Calculated properties

Formula	System	Functional	Remark	Result
bilayer of GaSe-type Ga2SSe (Se-Ga-Ga-S from the bottom) on SnS2 sliding from AbC AccA to AbC BaaB stacking	site letters run upward, cations lowercase and anions uppercase, layers constrained to equal in-plane lattice constants	optB86b-vdW	not checked against measurements	cell parameter a 3.677 Å; change in the electrostatic potential step (top vacuum minus bottom vacuum) -83.4 mV; switchable vertical polarization in 2D (half the absolute difference in areal dipole density between the two states) 0.369 pC/m
a bilayer of GaSe-type GaInTe2 (Te-Ga-In-Te from the bottom) on GaSe-type GaInTe2 (Te-In-Ga-Te from the bottom) sliding from AbbA BccB to AbbA CaaC stacking	sites lettered from the bottom, anions in capitals	LDA	not checked against measurements	in-plane lattice parameter a constrained to the monolayer value 4.118 Å; change in the electrostatic potential step (top vacuum minus bottom vacuum) 143.5 mV; switchable vertical polarization in 2D (half the absolute difference in areal dipole density between the two states) 0.635 pC/m; interlayer sliding barrier 27.44 meV per unit cell; area-normalized sliding barrier 1.868 meV Å⁻²; τ$_{max}$ for interlayer sliding 404 MPa
α-In$_2$Se$_3$-type GaInSe$_3$ monolayer ordered Se-Ga-Se-In-Se upward	optimized from a polar initial structure, lower metal tetrahedrally and upper metal octahedrally coordinated	r2SCAN+rVV10	-	cell parameter a 3.919 Å
bilayer of H-MoSTe (Te-Mo-S from the bottom) on H-MoSTe (S-Mo-Te from the bottom) sliding from AbA BcB to AbA CaC stacking	stacking order: bottom → top, anions: uppercase	optB86b-vdW	not checked against measurements	in-plane lattice parameter a constrained to the monolayer value 3.339 Å; change in the electrostatic potential step (top vacuum minus bottom vacuum) 40.8 mV; switchable vertical polarization in 2D (half the absolute difference in areal dipole density between the two states) 0.181 pC/m; 2D elastic coefficient C11 for an individual layer 112.0 N/m; 2D elastic coefficient C12 for an individual layer 23.7 N/m
a 4-layer stack of GaS in AbbA BaaB AccA CaaC stacking	sites lettered from the bottom, anions in capitals	r2SCAN+rVV10	-	in-plane lattice parameter a constrained to the monolayer value 3.576 Å
antiparallel bilayer of PbCl$_2$ in the CdI$_2$ structure undergoing interlayer sliding from AbC AcB to AbC BaC stacking	stacking order: bottom → top, anions: uppercase	r2SCAN+rVV10	-	in-plane lattice parameter a constrained to the monolayer value 4.302 Å
bilayer of WSSe (Se-W-S from the bottom) on WSSe (S-W-Se from the bottom) sliding from AbA BcB to AbA CaC stacking	at 1 GPa vertical pressure, sites listed from the bottom up, capitals for anions	r2SCAN+rVV10	not checked against measurements	in-plane lattice parameter a constrained to the monolayer value 3.237 Å; absolute value of the vacuum potential step across an isolated WSSe layer held at this lattice 0.716 V; change in the electrostatic potential step (top vacuum minus bottom vacuum) 94.1 mV; switchable vertical polarization in 2D (half the absolute difference in areal dipole density between the two states) 0.416 pC/m; interlayer sliding barrier 18.14 meV per unit cell; area-normalized sliding barrier 2.000 meV Å⁻²
bilayer of α-In2Se3-type Al2Te3 (fourfold side down) sliding from AbBcA BaAcB to AbBcA CbBaC stacking	stacking order: bottom → top, anions: uppercase	r2SCAN+rVV10	-	in-plane lattice parameter a constrained to the monolayer value 4.085 Å
parallel bilayer van der Waals heterostructure of MgCl$_2$ on PtS$_2$ undergoing interlayer sliding from AbC AbC to AbC BcA	site letters run upward, cations lowercase and anions uppercase, layers constrained to equal in-plane lattice constants	rev-vdW-DF2	not checked against measurements	cell parameter a 3.574 Å; change in the electrostatic potential step (top vacuum minus bottom vacuum) -80.9 mV; switchable vertical polarization in 2D (half the absolute difference in areal dipole density between the two states) 0.358 pC/m; peak shear stress τ$_{max}$, sliding from the AbC AbC stacking 294 MPa
bilayer of MoSSe (S-Mo-Se from the bottom) on MoSSe (Se-Mo-S from the bottom) sliding from AbA BcB to AbA CaC stacking	at 8 GPa vertical pressure, sites listed from the bottom up, capitals for anions	LDA	not checked against measurements	in-plane lattice parameter a constrained to the monolayer value 3.182 Å; change in the electrostatic potential step (top vacuum minus bottom vacuum) 365.2 mV; switchable vertical polarization in 2D (half the absolute difference in areal dipole density between the two states) 1.617 pC/m; interlayer sliding barrier 69.10 meV per unit cell; area-normalized sliding barrier 7.883 meV Å⁻²; τ$_{max}$ for interlayer sliding 2139 MPa
an α-In2Se3-type monolayer of AlInS2Se (S-Al-Se-In-S from the bottom)	relaxed from a polar start, fourfold metal below and sixfold above	PBEsol	not checked against measurements; another form is lower than the polar one	cell parameter a 3.773 Å; vertical centre-to-centre distance between the highest and lowest atoms 6.25 Å; middle anion height relative to the mean metal height, up positive 0.265 Å; vertical 2D polarization (up is positive) -14.89 pC/m; V(top vacuum) − V(bottom vacuum) -1.682 V
bilayer of GaSe-type GaInS2 (S-Ga-In-S from the bottom) on PtSe2 sliding from AbC AbbA to AbC BccB stacking	site letters run upward, cations lowercase and anions uppercase, layers constrained to equal in-plane lattice constants	LDA	not checked against measurements	cell parameter a 3.669 Å; change in the electrostatic potential step (top vacuum minus bottom vacuum) -119.1 mV; switchable vertical polarization in 2D (half the absolute difference in areal dipole density between the two states) 0.527 pC/m; sliding barrier per unit cell out of AbC AbbA stacking 32.05 meV per unit cell; ΔE/A for sliding out of AbC AbbA stacking 2.748 meV Å⁻²; E$_{barrier}$ for interlayer sliding out of AbC BccB stacking 13.54 meV per unit cell